Calculated properties

When the reaction O-H* + SiMe3(NHSiMe3) → O-SiMe3* + SiMe3(NH2) (SiMe3(NHSiMe3) = hexamethyldisilazane) on methylated a-SiO2 representing SiOCH, with surface densities of 2.8 nm⁻² for Si-CH3 and 1.4 nm⁻² for OH (1.45 nm² cell, gas at 10 Pa) is calculated with transition-state theory on ωB97M-V//r²SCAN+rVV10 (remark: r2SCAN+rVV10 missed its lab check on sticking probabilities; one patch of a glass that a learned potential made; the slab may have a lower form), the Arrhenius activation energy of the reaction from the adsorbed state (250 °C) is 0.81 eV, the log10 of the rate constant of the reaction from the adsorbed state in s⁻¹ (250 °C) is 3.7, the log10 of the reverse rate constant in s⁻¹ (250 °C) is -0.4 and the log10 of the reaction probability per collision (250 °C) is -6.4.